{"formula": "AlGaN2(0001) covered by TiRu", "xc": "r²SCAN", "γ_int [J/m2]": 1.05}
{"formula": "orthorhombic CaNb2O4(100)/orthorhombic perovskite BaTiO3(010) interface", "xc": "r2SCAN+rVV10 with HSE06 band edges", "valence band offset E_v(film) − E_v(substrate) [eV]": 2.65, "conduction band offset E_c(film) − E_c(substrate) [eV]": 1.22}